Computed values

r2SCAN+rVV10 predicts that Rb2TcBrCl5 (I4mm) has a formation energy per atom of -1.68 eV atom⁻¹.
r2SCAN+rVV10 gives AuSe6Cl2 (P-1) a formation energy per atom of -0.14 eV atom⁻¹.
r2SCAN meta-GGA gives Rh5Sc6Ge (Immm) a formation energy per atom of -0.98 eV atom⁻¹.
r2SCAN meta-GGA predicts that Mg3Sc2La (P4/mmm) has a formation energy per atom of -0.05 eV atom⁻¹.
r2SCAN meta-GGA gives BaIrPdIn2 (P4/nmm) a formation energy per atom of -0.51 eV atom⁻¹.
r2SCAN meta-GGA gives Y4P3Te (P6_3/mmc) a formation energy per atom of -1.86 eV atom⁻¹.
r2SCAN+rVV10 gives Sn4SI6 (C2/m) a formation energy per atom of -0.53 eV atom⁻¹.
r2SCAN meta-GGA gives Cs4LiNp3O12 (Immm) a formation energy per atom of -2.65 eV atom⁻¹.
r2SCAN meta-GGA gives Ga3Co8Mn5 (R-3m) a formation energy per atom of -0.20 eV atom⁻¹.
r2SCAN meta-GGA gives ScMnCu4 (F-43m) a formation energy per atom of -0.17 eV atom⁻¹.
r2SCAN+rVV10 gives C10H28Cl2N2O2S2 (P-1) a formation energy per atom of -0.34 eV atom⁻¹.
r2SCAN+rVV10 predicts that CH3CoNa3O7P2 (P2_1/m) has a formation energy per atom of -1.72 eV atom⁻¹.